{"formula": "CoGa3Si2O10", "sg": "No. 18", "xc": "HSE06", "calculated least direct gap [eV]": 4.11}